Simulation summary

At the r²SCAN+rVV10 level, Ba-doped polar orthorhombic HfO₂ (Pca2₁) with Ba on 3.12% of cation sites and charge-compensating vacancies on 1.56% of O sites ((111) film, equibiaxial strain 0%, one SQS realization, cell contents Hf₃₁BaO₆₃) (remark: not checked against measurements) shows a tr(ε^S)/3 (static, relative) of 21.2, a static dielectric constant normal to the film at fixed strain of 21.4, an average high-frequency dielectric constant ε_∞ of 4.71, an ε_11^S (static, a = long axis) of 19.2, a static relative permittivity ε_r along the b axis at constant strain of 22.3 and a static dielectric constant along the polar c axis at fixed strain of 22.2. According to B2GP-PLYP-D3(BJ)//ωB97X-D3(BJ), the gas-phase dissociative ionization e⁻ + W(SiMe3)F5 → WF5⁺ + SiMe3 + 2 e⁻ (remark: not checked against measurements) has a reaction threshold energy from thermochemistry at 0 K of 11.05 eV. At the a collision-limit estimate on ωB97M-V//PBE0-D3(BJ) level, the gas-phase reaction MoI5 → MoI4 + I (remark: not checked against measurements; unsure, as CCSD(T) disagrees; at the collision or kT/h limit) shows a log10 of an upper bound on the high-pressure rate constant in s⁻¹ at 300 °C of 13.1 and a log10 of an upper bound on the high-pressure rate constant in s⁻¹ at 400 °C of 13.1. At the ωB97M-V//r²SCAN+rVV10 level, the reaction Hf(C2H5)4* → Hf vacancy + Hf(C2H5)4(g) at a top Hf atom (originally bonded to 4 O and 3 Cl) on chlorinated (1̄11)-oriented slab of monoclinic HfO₂ with 9.2 × 10¹⁴ chlorine atoms per cm² (periodic surface cell, 1.31 nm² in area) (remark: not checked against measurements; includes the strain of a crowded layer; may include a rearrangement of the surface) shows a desorption energy of the etching product of 1.65 eV. At the r²SCAN ΔSCF on r²SCAN+rVV10 geometries level, a Cl atom (bonded to In, and to Al of the surface; one of 2 alike) of intact adsorbed InCl3 on clean NiAl(110) slab (areal coverage of 1.08 per square nanometer) (remark: not checked against measurements) shows a Cl 2p3/2 CLS vs. In-bonded Cl in gas-phase InCl₃ (WF of the adsorbate-free surface added) of -2.81 eV, an initial-state part of BE(Cl 2p3/2) + Φ(adsorbate-free surface) − BE(2p3/2 of In-bonded Cl in InCl₃ gas) of -0.30 eV and a final-state term of ΔBE(Cl 2p3/2) vs. Cl bonded to In in gas-phase InCl₃, after adding the work function Φ of the adsorbate-free surface of -2.51 eV. According to ωB97M-V/C-PCM//B3LYP-D4, the aqueous cleavage of the Si-C bond of SiF3-CH3 (a cluster model of a low-k organosilicate) by OH⁻ (no further explicit waters, etchant at 1 mol/L, associative path) (remark: this method missed its lab check; with so few waters the separated reactants lie too high, so the etchant seems too reactive) has a Gibbs free energy of the reactant complex relative to the separated reactants at 25 °C of 20.5 kJ/mol, a Gibbs energy of activation Δ‡G for TS1 measured from the isolated reactants (formation of the Si-O bond, 25 °C) of 20.9 kJ/mol, a relative Gibbs energy of the intermediate adduct (25 °C, separated reactants taken as zero) of -131.3 kJ/mol, a ΔG‡(TS2) with respect to the separated reactants for Si–C scission with H transfer at 25 °C of 22.3 kJ/mol and a G_rel of the product complex (25 °C, reference: infinitely separated reactants) of -184.3 kJ/mol. According to ωB97M-V//ωB97X-D3(BJ), the gas-phase reaction Si(CH3)3(N(CH3)2) + Si(OH)(OSiH3)3 → Si(OH)(CH3)3 + Si(OSiH3)3(N(CH3)2) (second reactant: a molecular model of a lone silanol; surface modeled: silica) (remark: not checked against measurements; part of the path wasn't followed, so the barrier may be higher) has an enthalpy of the singlet transition state relative to the separated reactants at 298 K of 61.6 kJ/mol. At the r²SCAN level, an H atom (neighbours Zn at 1.70 Å (which has 3 O), Ga at 1.82 Å (4 O), Zn at 2.09 Å (3 O); nearest O at 2.44 and 2.45 Å) at an O vacancy holding two H (charge 0; as two H on metals; the missing O was bonded to 2 Ga and 1 Zn; nearest metals Ga at 1.8 Å, Zn at 1.9 Å, Ga at 2.2 Å, Zn at 3.2 Å and Ga at 3.2 Å) in amorphous GaZnO_x (Ga/Zn = 1/1) (remark: such values missed their lab check, which had only other elements; a learned potential made the glass) shows a ²H quadrupole coupling constant C_Q of -0.042 MHz and an asymmetry parameter of the nuclear quadrupole interaction of 0.56. According to RPBE//rev-vdW-DF2, the reaction AlH2(Cp)* → AlH(Cp)* + H* on Al/Co-terminated CoAl(110) has an energy barrier for the surface reaction from the adsorbed initial state of 0.04 eV and an E_TS − E(gas-phase reactant) of -2.26 eV. At the B3LYP-D4/C-PCM level, Ga–As bond oxidation in Ga(OH)₂(H₂O)-AsH₂ (GaAs cluster model) by aqueous H₂O₂ (3 additional explicit water molecules, 1 M etchant, stepwise oxidation) (remark: this method missed its lab check; B3LYP-D4 and ωB97M-V disagree, so the saddle may be misplaced; the metal has fewer neighbors than in many solids, so may react far more easily than its film; the metal may hold too few waters; ωB97M-V's barriers on metals are below measured ones) shows a Gibbs energy change at 25 °C on going from the structure at the foot of the ωB97M-V barrier to the one at its top of 86.2 kJ/mol. At the PBEsol on rescaled r²SCAN geometries level, the bound B–vacancy pair, with the vacancy on the Ti site, in TiSi in Pnma (remark: not checked against measurements) shows a log10 of the vacancy concentration per host atom required to trap 50% of the B at 100 °C of -19.3, a log10 of the vacancy concentration per host atom required to trap 50% of the B at 400 °C of -10.9 and a log10 of the vacancy concentration per host atom required to trap 50% of the B at 800 °C of -7.0. At the transition-state theory with Eckart tunneling on ωB97M-V//ωB97X-D3(BJ) level, the gas-phase addition reaction of OsO₄ with H₂ giving OsH(O)₃(OH) (remark: not checked against measurements; may be far slower at low pressure) shows a log10 of the reaction efficiency k/k_coll at 100 °C in the high-pressure limit of -32.5, a log10 of the reaction efficiency k/k_coll at 200 °C in the high-pressure limit of -27.1, a log10 of the reaction efficiency k/k_coll at 300 °C in the high-pressure limit of -23.1 and a log10 of the reaction efficiency k/k_coll at 400 °C in the high-pressure limit of -20.1. At the PBEsol level, LuCd₂ in P6/mmm (remark: not checked against measurements; the lattice has imaginary phonons at 295 K in one or more functionals) shows a total Fermi surface area, summed over both spins of 29.2 Å⁻², an average carrier speed at the Fermi level of 7.55 ×10⁵ m/s and a DOS at E_F of 0.580 states/(eV atom). At the transition-state theory on rev-vdW-DF2//r²SCAN+rVV10 level, the reaction [C6H17N2Si]* + RuCp2 → C5H5* + [C6H17N2Si]Ru(C5H5)* (RuCp2 = bis(cyclopentadienyl)ruthenium) at a full inhibitor layer of bis(dimethylamino)dimethylsilane (bound by SiMe2(NMe2)2 → SiC6H17N2* + ½ H2; 1.9 per nm²) on bare Ru(0001) (1.57 nm² cell, gas at 10 Pa) (remark: not checked against measurements; an unconfirmed saddle; the product can fall back, so it assumes a further step that takes 1 s; with estimated vibrations) shows a log10(net TOF / s⁻¹) at 150 °C, without competing reactions of -21.5, a log10(net TOF / s⁻¹) at 250 °C, without competing reactions of -20.0 and a log10(net TOF / s⁻¹) at 350 °C, without competing reactions of -18.9. At the r²SCAN level, an O atom (bonded to 2 Ga and 1 Zn; 3.38 Å from the defect) at an O vacancy holding one H (charge +1; as H on metal; the missing O was bonded to 3 In; nearest metals In at 2.0 Å, In at 2.2 Å, In at 2.3 Å, Ga at 3.2 Å and Zn at 3.6 Å) in amorphous InGaZnO₄ with a low mass density of 4.75 g cm⁻³ (remark: such values missed their lab check; a learned potential made the glass) shows a ¹⁷O quadrupolar coupling constant C_Q of 5.68 MHz and an asymmetry parameter of the nuclear quadrupole interaction of 0.33. At the harmonic transition-state theory on RPBE//rev-vdW-DF2 level, H atom transfer from adsorbed CH₃CH(CH₃)CH₃ to the Al-terminated Al₃Ti(110) surface, leaving CH₃CH(CH₂)CH₃* shows a log10 of the reverse rate coefficient in s⁻¹ per surface site at 300 °C, for unit coverages of the reacting species of 3.8 and a log10 of the reactive sticking coefficient at 300 °C of -19.8. At the HSE06-D3(BJ)//r²SCAN+rVV10 level, tricarbonyl(trimethylenemethane)ruthenium adsorbed on a full inhibitor layer of bis(dimethylamino)dimethylsilane (bound by SiMe2(NMe2)2 + H* → SiC4H12N* + C2H7N; 1.4 per nm²), less one molecule per cell, on Cu2O(100) with 5.6 bridging OH per nm² (a model of copper's native oxide) (1.43 nm² cell) (remark: not checked against measurements) shows an adsorption energy for molecular (undissociated) adsorption, negative if favourable of -0.78 eV. At the PBE0-D3(BJ) level, gaseous SiH3(OtBu) shows a dipole moment of 1.45 D, a highest occupied molecular orbital (HOMO) energy of -7.96 eV, a calculated H-L gap of 7.73 eV, an E_ZPVE of 397.0 kJ/mol, an absolute entropy at 298 K (standard state) of 377 J/(mol K) and a strongest infrared absorption peak, harmonic wavenumber of 978 cm^-1. At the a collision-limit estimate on PBE0-D3(BJ) level, the gas-phase reaction LaCp3(AsH3) → LaCp3 + AsH3 (remark: not checked against measurements; at the collision or kT/h limit) shows a log10 of an upper bound on the high-pressure rate constant in s⁻¹ at 300 °C of 13.1. At the ωB97M-V//ωB97X-D3(BJ) level, the gas-phase dissociative ionization e⁻ + AlMe2(OMe) → AlMe(OMe)⁺ + CH3 + 2 e⁻ (remark: not checked against measurements) shows a reaction threshold energy from thermochemistry at 0 K of 9.87 eV. At the transition-state theory on optB88-vdW//r²SCAN+rVV10 level, tricarbonyl(trimethylenemethane)ruthenium adsorbed on a full inhibitor layer of butanethiol (bound by BuSH → C4H9S* + ½ H2; 6.1 per nm²), less one molecule per cell, on Co(0001) (clean surface) (1.47 nm² of surface per supercell) (remark: not checked against measurements; with estimated vibrations) shows a log10 k_des (k_des in s⁻¹) for desorption of the intact molecule at 150 °C of 12.9. At the rev-vdW-DF2 level, the reaction CH3CH2CHC* → CH3CHCHC* + H* on Mo(110) shows a C–H distance in the transition state, breaking bond of 1.54 Å, an abs(ν_imag) at the TS, rigid slab of 893 cm^-1, a q_ads(TS), net Bader charge of -1.21 e and an E_ZPE(TS) − E_ZPE(IS) of -0.13 eV. At the r²SCAN+rVV10 level, a single Ta adatom on a free monolayer of MoS2, with one top S in 16 missing (non-reacted adsorption configuration) (remark: this method missed its lab check) shows a −E_ads, relative to the free atom (positive for stable adsorption) of 6.28 eV. At the DD-PBE0 on HSE06 geometries level, a phosphorus–vacancy defect pair (P_Si–V_Si) in 4H-SiC (4H polytype, charge -2, spin 1/2, on the hexagonal site of Si and the quasi-cubic site of Si, about C1 symmetry, nucleus: Si with 4 C at 1.83 to 1.91 Å, 1.83 Å from the atom with the most spin, the higher in isotropic coupling's size of 2 such) (remark: the isotropic part lacks core polarization) shows an isotropic HFCC of ²⁹Si of 26.6 MHz and an axial component b of the ²⁹Si hyperfine tensor (A∥ = a + 2b) of 0.96 MHz.